At the optB88-vdW//rev-vdW-DF2 level, H2 + F → HF + H, all adsorbed, on Si-terminated HfSi(210) (axes b < c < a) (remark: the same calculation in rev-vdW-DF2 missed its lab check) shows an activation energy relative to the separately adsorbed reactants of 1.72 eV.

According to rev-vdW-DF2, the reaction Zr(CH3CH(CH2)CH3)I3* + H* → ZrI3* + CH3CH(CH3)CH3* on Al-terminated D023-ZrAl3(110) (remark: this method missed its lab check) has an activation energy relative to the separately adsorbed reactants of 0.70 eV.